Simulation summary

* orthorhombic HfO2 [Pca21], O interstitial, net spin 0 μB at charge +2 and 1 μB at charge +1, in a metastable form at charge +1: DD-r2SCAN (remark: a lower electronic state was found; one charge is never the lowest (negative U); such values missed their lab check) vertical emission energy if radiative (electron capture at charge +2) 0.94 eV, vertical photoionization energy (hole release from charge +2) 5.94 eV
* hydroxylated (001) surface of anatase TiO2, bearing 4.7 terminal OH groups per square nanometre, reaction O-Ti(NMe2)3* → O-Ti(NMe2)(NMeCH2)* + HNMe2 (hydrogen transfer between ligands; following O-H* + Ti(NMe2)4 → O-Ti(NMe2)3* + HNMe2; the grafted Ti is bonded to one O of the surface), 1.28 nm² cell: HSE06-D3(BJ)//r2SCAN+rVV10 (remark: not checked against measurements; the starting surface has a lower form) reaction energy (to the separated products) 2.34 eV, reaction energy (to the adsorbed products, before desorption) 0.92 eV, desorption energy of the gaseous product 1.43 eV
* pristine GaP(110), reaction H2S(g) → SH* + H* (dissociative adsorption; SH goes to the Ga atom and H to the P atom) at two bonded surface atoms (bare Ga and bare P), 1.25 nm² cell: RPBE//r2SCAN+rVV10 (remark: r2SCAN+rVV10 missed its lab check on barriers) activation barrier (from the adsorbed state) 0.81 eV, transition-state energy (relative to the separated reactants) 0.49 eV, reverse barrier 1.10 eV
* (111)-oriented silicon passivated with one hydrogen atom on each topmost atom, ordered monolayer of the alkene C13H27N (Si-H* + R-CH=CH2 → Si-CH2CH2R*, R = 11-aminoundecyl), 3.13 molecules per nm², 2 per cell: BEEF-vdW on rev-vdW-DF2 geometries (remark: not checked against measurements) reaction energy per molecule (from the uncoated surface and the gas, negative if favourable) -1.87 eV
* initially unmodified, bare monoclinic WO3(001) in which 1.8 O per square nanometre have each given way to 2 F, removal of one surface atom as WO2F2(g), 1.08 nm² cell: RPBE//r2SCAN+rVV10 (remark: not checked against measurements; an upper bound) removal energy (at the easiest site found, with any ligands taken from the surface) 0.74 eV
* tetragonal Ta2Si [I4/mcm], free-standing (110) slab, 0.29 nm thick,, 3 atomic layers, both faces Ta-terminated and cut 0.75 Å above the next Si layer, 300 K, current along [1-1-1]: PBEsol + non-self-consistent spin-orbit coupling on rescaled r2SCAN geometries (remark: not checked against measurements; the relaxation wasn't fully converged; functionals differ widely on its moments) ballistic conductance per width (Fermi level shifted by -0.2 eV) 4.67 G₀/nm, ballistic conductance per width (Fermi level shifted by -0.1 eV) 4.67 G₀/nm, ballistic conductance per width (Fermi level shifted by +0.1 eV) 3.14 G₀/nm, ballistic conductance per width (Fermi level shifted by +0.2 eV) 2.35 G₀/nm
* monoclinic ZrO2 [P21/c], Cr on Zr's site, charge -1, spin 3/2, about C1 symmetry, nucleus: Zr with 7 O at 2.05 to 2.27 Å, 3.12 Å from the atom with the most spin: DD-PBE0 on HSE06 geometries (remark: hardly checked against measurements for such a metal; the isotropic part lacks core polarization) axial ⁹¹Zr hyperfine coupling b (A∥ = a + 2b) -0.39 MHz
* cubic ScAl [Pm-3m], Cu diffusing by the vacancy mechanism, on Sc's site, paired with a vacancy of Sc: PBEsol on r2SCAN geometries (remark: not checked against measurements; the whole cell distorts, so it may depend on the cell's size; an upper bound; activation energies built on it missed their lab check) migration barrier (in all three dimensions) 1.73 eV, top of the highest hop in which the guest moves (above the lowest guest-vacancy pair) 1.10 eV
* wurtzite GaN [P63mc], Be on Ga's site next to Mg on Ga's site, net spin 1 μB at charge -1 and 0 μB at charge -2: HISS (remark: the pair isn't bound at some charges; such values missed their lab check) relaxation energy (charge -1, from the geometry of charge -2) 0.75 eV, Huang Rhys factor (charge -1, from the geometry of charge -2) 16, effective phonon energy (charge -1, along the -1/-2 configuration coordinate) 44 meV, relaxation energy (charge -2, from the geometry of charge -1) 0.89 eV, Huang Rhys factor (charge -2, from the geometry of charge -1) 16, effective phonon energy (charge -2, along the -1/-2 configuration coordinate) 50 meV
* CCH2CH2CCCHCHC adsorbed on the Ir(111) surface precovered with 3.9 × 10^14 N atoms/cm², 1.03 nm² cell: rev-vdW-DF2 shortest bond from adsorbate C to surface Ir 2.00 Å, longest C-C bond length within the adsorbate 1.56 Å
* amorphous InGaZnO_x (In/Ga/Zn molar ratio 1/2/1), O atom (bonded to 3 Ga; 3.69 Å from the defect) at interstitial H (charge -1; as a hydroxyl; nearest metals In at 2.6 Å, In at 2.6 Å, Ga at 2.7 Å, Ga at 2.8 Å and Ga at 3.0 Å): LAK on r2SCAN geometries (remark: such values missed their lab check; a learned potential made the glass; metals trap two of the electrons, and in HSE06 such forms are almost never as stable as charge +1; includes a lasting rearrangement of the glass) quadrupole coupling C_Q of ¹⁷O 4.79 MHz
* GaP (F-43m) at a substitutional Be doping level of 7.7×10²⁰ cm⁻³ (Ga-site dopant fraction x = 3.12%), periodic array of neutral dopants, at the undoped r2SCAN lattice, no spin-orbit coupling: HSE06 on r2SCAN geometries (remark: this method missed its lab check) calculated change in the band gap on doping (between the host-like band edges) -0.023 eV
* surface reaction SiI2OH(ad) → SiI2(ad) + OH(ad) on Si-terminated MoSi2(10-11) (hexagonal phase): harmonic transition-state theory on optB88-vdW//rev-vdW-DF2 (remark: the same calculation in rev-vdW-DF2 missed its lab check on barriers; the surface itself rearranges) log10 of the backward rate constant in s⁻¹ (300 °C, per site at unit coverages) 8.9
* 4H-SiC, W incorporated on the C sublattice, 4H polytype, hexagonal (h) C site, charge +2, W relaxed off the site, like an interstitial beside a vacancy, no free-carrier scattering, 1e20 defects/cm³, averaged over directions: PBEsol (partly with r2SCAN force constants) + T-matrix and Boltzmann transport (remark: the same calculation in r2SCAN missed its lab check on dopants that give free carriers; the defect's scattering is probably a little low; from a small supercell, whose images affect the defect strongly) lattice thermal conductivity at 300 K (free paths limited by boundaries to 20 nm) 19.1 W/(m K), lattice thermal conductivity at 300 K (free paths limited by boundaries to 100 nm) 31.8 W/(m K), lattice thermal conductivity at 300 K (free paths limited by boundaries to 1000 nm) 42.0 W/(m K)
* ZrSiO4 [I41/amd], interstitial H, charge 0, spin 1/2, about C1 symmetry, nucleus: Zr with 8 O at 2.16 to 2.34 Å and 1 H at 2.53 Å, with the most spin: PBEsol on HSE06 geometries (remark: hardly checked against measurements for such a metal; this charge is never the stable one; the orbital term is left out, and may be large; the isotropic part lacks core polarization) axial ⁹¹Zr hyperfine coupling b (A∥ = a + 2b) 19.6 MHz
* beta-Ga2O3, pair made of Hf incorporated on the Ga sublattice and N incorporated on the O sublattice, in its lowest form at each charge: DD-r2SCAN (remark: the pair may not be bound; not checked against measurements) transition level above valence band (+2/+1) 1.74 eV, pressure coefficient of the transition level's height above the valence band (+2/+1) -5 meV/GPa, pressure coefficient of the transition level's depth below the conduction band (+2/+1) 49 meV/GPa